Simulation summary

## CuO$_{4}$Se (#2)
r2SCAN results
E$_{f}$: -0.67 eV/atom
expt.: CuO4Se (phase not stated): formation enthalpy = -114.36 kcal/mol (298 K)

## La$_{3}$O$_{7}$Pu (#63)
r2SCAN+U results
E$_{f}$: -3.65 eV/atom

## HfN$_{3}$Ta (#62)
r2SCAN results
E$_{f}$: -1.49 eV/atom

## As$_{2}$CrHf (#164)
r2SCAN results
E$_{f}$: -0.78 eV/atom

## C24H16N2 (P-1)
r2SCAN+rVV10 results
E$_{f}$: 0.08 eV/atom

## Ag$_{2}$BaTe$_{2}$ (#2)
r2SCAN+rVV10 results
E$_{f}$: -0.87 eV/atom

## As$_{2}$Ge$_{2}$Sr (#166)
r2SCAN+rVV10 results
E$_{f}$: -0.48 eV/atom

## Al2CrS4 (P-1)
r2SCAN results
E$_{f}$: -1.11 eV/atom

## Cu$_{6}$Ge$_{2}$P$_{3}$Sr$_{2}$ (#139)
r2SCAN results
E$_{f}$: -0.44 eV/atom

## CrPd14Ga (P4/mmm)
r2SCAN results
E$_{f}$: -0.16 eV/atom

## Cr3GaC (Pm-3m)
r2SCAN results
E$_{f}$: 0.00 eV/atom

## C$_{4}$H$_{5}$LiO$_{6}$ (#4)
r2SCAN+rVV10 results
E$_{f}$: -1.02 eV/atom

## NaCo2(SeO4)2(OH)·H2O (Cm)
r2SCAN+U results
E$_{f}$: -1.20 eV/atom

## AcNaO$_{6}$Te$_{2}$ (#15)
r2SCAN results
E$_{f}$: -1.96 eV/atom

## AgBr$_{5}$KY (#15)
r2SCAN+rVV10 results
E$_{f}$: -1.64 eV/atom

## Sr2CeF8 (I-42m)
r2SCAN results
E$_{f}$: -4.09 eV/atom

## B$_{4}$Gd$_{2}$Rh$_{5}$ (#69)
r2SCAN results
E$_{f}$: -0.77 eV/atom

## AuC$_{2}$N$_{7}$Sr$_{6}$ (#18)
r2SCAN results
E$_{f}$: -0.87 eV/atom

## AuCaIn (#194)
r2SCAN results
E$_{f}$: -0.72 eV/atom

## BaMn$_{2}$O$_{10}$Si$_{2}$Ti (#11)
r2SCAN+U results
E$_{f}$: -2.82 eV/atom

## NbRu$_{6}$Zr$_{5}$ (#71)
r2SCAN results
E$_{f}$: -0.63 eV/atom

## Ga$_{3}$Ge$_{2}$PtY$_{3}$ (#189)
r2SCAN results
E$_{f}$: -0.91 eV/atom

## Ir$_{4}$Mg$_{3}$Sn (#47)
r2SCAN results
E$_{f}$: -0.37 eV/atom

## Ca3Pd9GeB2 (P-3m1)
r2SCAN results
E$_{f}$: -0.61 eV/atom